Simulation summary

elementary step *RuF₅ + *BH₂ → *RuF₄ + *BH₂F on the Ru(0001) surface; harmonic transition-state theory on optB88-vdW//rev-vdW-DF2 (remark: the same calculation in rev-vdW-DF2 missed its lab check on barriers; further bonds break past the saddle); 200 °C forward rate constant per site at unit coverages, log10(k/s⁻¹) 8.3; 300 °C forward rate constant per site at unit coverages, log10(k/s⁻¹) 9.0; 400 °C forward rate constant per site at unit coverages, log10(k/s⁻¹) 9.6
Si substituting for Mo at the Σ9 (114)[1-10] symmetric tilt grain boundary in bcc Mo, one Si atom per 0.21 nm² of boundary, pulled along its normal at 0 K with the lateral lattice held, 36-site bicrystal 4.5 Å across at its narrowest with boundaries 14 Å apart; PBEsol (remark: not checked against measurements; too small to tell from the scatter between runs); change in ideal tensile strength relative to the clean grain boundary -7.4 %
Pd in place of one Ru atom 1.3 Å below the Al-terminated RuAl(100) surface; RPBE on rescaled rev-vdW-DF2 geometries (remark: the same calculation in rev-vdW-DF2 missed its lab check on pure metals); substitutional formation energy E_form (Pd supplied by solid palladium, Ru removed to solid ruthenium) -0.49 eV; seg. energy (ref. like site at depth 4.3 Å, negative favors this site) 0.42 eV
copper adatom on tungsten (100); transition-state theory on PBEsol with r2SCAN+rVV10's prefactor (remark: the same calculation in r2SCAN+rVV10 missed its lab check on barriers); k_hop,2 per path, second-easiest direction (T = 25 °C) 0.010 s⁻¹; k_hop,2 per path, second-easiest direction (T = 100 °C) 8.6 s⁻¹; k_hop,2 per path, second-easiest direction (T = 250 °C) 18000 s⁻¹; k_hop,2 per path, second-easiest direction (T = 400 °C) 1.2e+06 s⁻¹
Cl-terminated Ge(100)-(2×1), one Cl per dimer atom, etch step (*Ge)2GeCl2 + HCl(g) → (*Ge)GeCl3 + *GeH (HCl breaking the Ge-Ge back bond; once the site has reacted with 1 Cl2), lateral cell area of 1.28 nm²; HSE06-D3(BJ)//r2SCAN+rVV10 with a ωB97M-V cluster correction (remark: not checked against measurements; includes the strain of a crowded layer); E_ads before reaction (negative = bound) -0.15 eV; E(product) − E(separated reactants) -0.60 eV
clean C54-TiSi₂(001) surface, reaction Ru(EtCp)(NC4H4) → C11H12NRu* + H* (by C-H scission; Ru(EtCp)(NC4H4) = (ethylcyclopentadienyl)(pyrrolyl)ruthenium), in-plane cell area 1.57 nm², pressure of the gas 10 Pa; transition-state theory on rev-vdW-DF2//r2SCAN+rVV10 (remark: this method missed its lab check on sticking probabilities; its electronic state is in doubt; the slab has a lower form); base-10 logarithm of the reactive sticking coefficient, 250 °C 0.0
tBuOH adsorbed on bare Co(0001), intact molecule, surface coverage 1.19 nm^-2; rev-vdW-DF2 (remark: the same calculation in r2SCAN+rVV10 missed its lab check); E_ads (negative for stable adsorption) -0.70 eV
a-InGaZnO₄ cooled at a rate of 3 × 10¹² K/s, O atom (bonded to 2 In, 1 Ga and 1 Zn; 2.55 Å from the defect) at an O vacancy holding two H (charge 0; as two H on metals; the missing O was bonded to 3 In and 1 Zn; nearest metals Zn at 1.9 Å, In at 2.2 Å, In at 2.2 Å, In at 2.3 Å and Ga at 3.1 Å); r²SCAN (remark: not checked against measurements; a learned potential made the glass; with the core hole its sign may differ); initial-state oxygen 1s core-electron binding energy minus its mean value in the film without defects -0.38 eV; initial-state ΔBE(O 1s) vs. the same atom without the defect -0.04 eV
gas-phase reaction Ta(NEt)(OMe)3 → Ta(NEt)(OMe)2 + OMe; a collision-limit estimate on r2SCAN-D4//PBE0-D3(BJ) (remark: not checked against measurements); log₁₀ of the upper-bound high-pressure-limit rate coefficient in s⁻¹ at 200 °C -30.3; log₁₀ of the upper-bound high-pressure-limit rate coefficient in s⁻¹ at 300 °C -21.5; log₁₀ of the upper-bound high-pressure-limit rate coefficient in s⁻¹ at 400 °C -15.4
4H-SiC(0001) surface with each topmost Si atom terminated by one H atom, etch step (*C)3SiF + HF(g) → (*C)2SiF2 + *CH (HF breaking the Si-C back bond), periodic slab with a lateral area of 0.98 nm²; HSE06-D3(BJ)//r2SCAN+rVV10 (remark: on the hexagonally stacked one of this polytype's two terraces); theoretical electronic gap of the starting thin slab model, counting surface states 3.42 eV; E_HOMO − E_vac of the slab before reaction -6.71 eV; slab conduction band minimum (CBM) including surface states, relative to vacuum, before reaction -3.29 eV; theoretical HOMO–LUMO gap of the thin slab at the transition state, including surface states 3.39 eV; theoretical E_gap (thin slab, incl. surface states, products adsorbed) 3.38 eV
alpha-alumina, N-for-O substitution paired with a N-for-O substitution, charge +2, spin 1, about C1 symmetry, nucleus: Al with 5 O at 1.83 to 1.98 Å and 1 N at 2.12 Å, 2.9 Å from the atom with the most spin; DD-PBE0 on HSE06 geometries; ²⁷Al nuclear quadrupole coupling constant (NQCC) 5.19 MHz; atomic spin population (Voronoi partitioning) 0.033 electrons
α-quartz SiO2 (space group P3221), Hg on Si's site, net spin 0 μB at charge 0 and 1 μB at charge -1, in a metastable form at charge 0; r²SCAN; generalized coordinate change ΔQ, charge states 0/-1 10.34 amu^½ Å; maximum atomic displacement between charge states 0 and -1 0.60 Å
MeOH adsorbed on fluorinated anatase TiO2(101), with 5.2 terminal F and 5.2 bridging F per nm², intact molecule, surface coverage 0.86 nm^-2; HSE06-D3//r2SCAN+rVV10 (remark: not checked against measurements); E_ads (negative for stable adsorption) -0.45 eV
zinc-blende InP (space group F-43m), Al migration by the interstitial mechanism, path: the lowest for long-range travel, charge +3; HSE06 (remark: the same calculation in r2SCAN missed its lab check); ΔVm (> 0 if the migration barrier rises under compression) -7.0 Å³; biaxial strain sensitivity of the activation energy for migration, (001) plane, tension positive, signed minimum over orientations -8 meV/%; highest slope of migration energy vs. tensile biaxial strain in the (001) plane among hop orientations 46 meV/%; min. dE_m/dε over orientations (uniaxial stress ∥ [110], tensile ε > 0) -19 meV/%; maximum strain derivative of the migration barrier over orientations, uniaxial stress along [110] (tensile strain positive) 40 meV/%
beta-Si3N4 (space group P63/m), Ge on N's site, charge 0, spin 1/2, on the N site with 3 Si at a mean 1.73 Å, about C3h symmetry, nucleus: Si with 3 N at 1.71 to 1.73 Å and 1 Ge at 2.14 Å, 2.14 Å from the atom with the most spin, mean of 3 alike; HSE06 (remark: this charge is never the stable one); atomic spin population (Voronoi partitioning) 0.030 electrons; s-orbital spin population in the atom's PAW sphere -0.003 electrons; atomic p spin population ρp (PAW sphere) -0.004 electrons; Nd↑ − Nd↓ in the atom's PAW sphere 0.009 electrons
otherwise H-terminated Si(110), band of the Si-H stretch of SiH bonded to three Si (one mode per cell) at the reacting site before the step SiH2Cl2(g) → SiHCl2* + H* (at two bonded surface atoms (bare Ge and bare Ge)), lateral cell size 1.3 nm²; r2SCAN+rVV10 (remark: not checked against measurements; this method's intensities are noisy on Si and Ge, and weak ones by twofold or more); IIR per cell (E ⊥ surface) 13 km/mol
w-GaN:B with B at 8.33% of cation sites, (0001) film, +1% epitaxial strain, one Ga₄₄B₄N₄₈ SQS supercell, single-domain state; r²SCAN (remark: not checked against measurements); piezoelectric coefficient e33 0.69 C m⁻²; piezoelectric coefficient e31 -0.25 C m⁻²; piezoelectric coefficient e15 -0.16 C m⁻²; effective thin-film piezoelectric coefficient e31,f -0.41 C m⁻²
decomposition of adsorbed IrO(chd) to adsorbed IrO and adsorbed 1,3-cyclohexadiene on Ir(111), chd: 1,3-cyclohexadiene; rev-vdW-DF2 (remark: this method puts whole depositions too far uphill); reaction energy for separately adsorbed reactants and products -0.67 eV
dissociative electron attachment to gas-phase Te(SH) giving Te⁻ + SH; ωB97M-V//ωB97X-D3(BJ) (remark: not checked against measurements); thermochemical onset at 0 K 0.36 eV
gas-phase reaction Hf(CH3O)(MeCp)2(CH3) + cyclo[NHSiH2NHSiH2] → Hf(cyclo[NSiH2NHSiH2])(CH3O)(MeCp)2 + CH4, second reactant: a molecular model of a silazane ring of two Si; surface modeled: silicon nitride; ωB97X-D3(BJ) (remark: a structure keeps a stray imaginary mode); entropy change from separated reactants to the transition state on the singlet potential energy surface at 298 K and 1 bar -205.4 J/(mol K); ΔZPE‡ (singlet, relative to separated reactants) -1.9 kJ/mol
monoclinic hafnium oxide (space group #14), Be-for-Hf substitution, total spin moment of 1 μB in the -1 charge state and 0 μB in the -2 charge state; HISS (remark: it has rearranged away from the named sites; one charge is never the lowest (negative U); the host also self-traps holes; from an extrapolated curve; such barriers missed their lab check, and real ones can be far lower); height of the crossing point above the initial-state minimum in the configuration coordinate diagram, hole capture at q = -2 0.00 eV
amorphous mixed oxide of indium, gallium and zinc in the atomic proportions 5:1:6, O atom (bonded to 2 In and 1 Zn; 2.52 Å from the defect) at an O vacancy (charge 0; the missing O was bonded to 3 In; nearest metals In at 1.3 Å, In at 2.2 Å, In at 3.0 Å, Zn at 3.3 Å and In at 3.3 Å); r²SCAN (remark: such values missed their lab check; a learned potential made the glass; includes a lasting rearrangement of the glass); ¹⁷O C_Q 5.07 MHz; EFG asymmetry parameter η 0.83
the gas-phase dissociative electron attachment e⁻ + Cu(NMe2) → Cu⁻ + NMe2; PBE0-D3(BJ)//ωB97X-D3(BJ) (remark: not checked against measurements); thermochemical onset at 0 K 0.61 eV
Cu (copper) (space group #225), under [111] uniaxial compressive stress; r²SCAN; transverse strain ε_[11̄0] under an applied compressive strain of 0.8% 0.2 %; transverse strain ε_[11̄0] under an applied compressive strain of 2% 0.6 %; transverse strain ε_[11̄0] under an applied compressive strain of 4% 1.2 %; transverse strain ε_[11̄0] under an applied compressive strain of 6% 2.0 %; transverse strain ε_[11̄0] under an applied compressive strain of 8% 3.0 %; transverse strain ε_[11̄0] under an applied compressive strain of 10% 4.2 %